First-principles data

Calculations on Y at the Sn position in ordered inverse spinel zinc orthostannate (P4$_{1}$22) (μ_Y = 0 eV and μ_Sn = 0 eV, referenced to the elements) with r2SCAN with HSE06 band edges (remark: not checked against measurements) yield an E$_{form}$ at the VBM (q = +1) of -2.43 eV, an E$_{form}$ at the VBM (q = -1) of -1.10 eV and a defect formation enthalpy with the Fermi energy at midgap of -2.74 eV.
With PBEsol ΔSCF on r2SCAN+rVV10 geometries, we obtain for an O atom (in C4H10O2P; bonded to H and P, and to W of the surface) of reacted BuPO3H2 (split into C4H10O2P (on W) and OH (on W)) on clean (110) surface of tungsten (θ = 0.67 nm⁻²) (remark: its lab check passed, but had no case like this; other products may be lower) an E$_{B}$(O 1s) (E$_{F}$ = 0, calibrated to one experimental line) of 533.06 eV.
With HSE06 on r2SCAN+rVV10 geometries, we obtain for the AbC AbC-stacked PtSSe/PtSe$_{2}$ heterobilayer with PtSSe on top, ordered Se-Pt-S from the bottom (stacking sequence read from the bottom up, capital letters denote anions, lattice-matched by strain) (remark: not checked against measurements) a valence band maximum with respect to the top-side vacuum level, at 0.24 of the Γ→K distance of -6.408 eV, a layer-projected weight of the valence band maximum (VBM) on layer 1 from the bottom of 55 %, a layer-projected weight of the valence band maximum (VBM) on layer 2 from the bottom of 45 %, a CBM energy vs. the upper vacuum level (at 0.50 of Γ→M) of -5.043 eV, a CBM weight on layer 1 from the bottom of 56 % and a CBM weight on layer 2 from the bottom of 44 %.
With DFT-PBEsol, we obtain for an SnS-type monolayer of Sn2SeTe (Sn and Se above, Sn and Te below) (relaxed from a polar start) (remark: not checked against measurements) an armchair lattice constant of 4.429 Å, an a$_{zigzag}$ of 4.349 Å, an out-of-plane distance Δz between the two surface atomic planes of 2.92 Å, a cation off-centering along the armchair direction of 0.182 Å, an in-plane polarization P_2D of 172 pC/m and a change in electrostatic potential from the vacuum below to the vacuum above of 0.011 V.
With PBEsol (partly with r2SCAN force constants) + T-matrix and Boltzmann transport, we obtain for Gd at the C position in 4H-silicon carbide (P6$_{3}$mc) (4H, C(k) site, charge state +2, 1 unpaired electron, off-center Gd, free-carrier scattering neglected, defect concentration 1×10²⁰ cm⁻³, directionally averaged) (remark: the same calculation in r2SCAN missed its lab check on dopants that give free carriers; the defect's scattering is probably a little low; leaves out scattering by the defect's spin or reorientation; may not be converged in the phonon mesh; from a small supercell, whose images affect the defect strongly; rough, as its distortion may be an artifact of one k-point) a phononic thermal conductivity k$_{ph}$ at 200 K of 100 W m-1 K-1, a phononic thermal conductivity k$_{ph}$ at 400 K of 65.3 W m-1 K-1 and a phononic thermal conductivity k$_{ph}$ at 600 K of 52.1 W m-1 K-1.
Calculations on a H interstitial defect in tungsten disilicide (I4/mmm) (1 bar H$_{2}$ atmosphere, in the absence of compound formation) with RPBE on rescaled r2SCAN geometries (remark: not checked against measurements) yield a log₁₀ c$_{eq}$ (dissolved H atoms per host atom, T = 100 °C) of -24.3, a log₁₀ c$_{eq}$ (dissolved H atoms per host atom, T = 400 °C) of -15.0 and a log₁₀ c$_{eq}$ (dissolved H atoms per host atom, T = 800 °C) of -10.7.
With HSE06 ΔSCF on r2SCAN geometries, we obtain for the metal atom (of those within 4 Å) whose 1s level changes most at an O vacancy (charge +2) in a-In-Ga-O (cation ratio In:Ga = 1:5) (remark: not checked against measurements; a learned potential made the glass; some sites include a lasting rearrangement of the glass) a 1σ of the Ga 2p CLS (N = 32 sites with Ga as that atom) of 0.49 eV.
Calculations on an O vacancy with added F near the interface of Al2O3 on GaN(0001) (4.8 Å into the amorphous Al2O3 from interface 1, the Ga face, (0001), of GaN against Al2O3) with DFT-r2SCAN (remark: one site in one model; not checked against measurements) yield a binding energy with respect to atomic F (positive = exothermic binding), q = +1 → +1 of 7.46 eV and a binding energy with respect to free atomic fluorine for a Fermi level at the GaN conduction-band edge (positive means favourable) of 6.22 eV.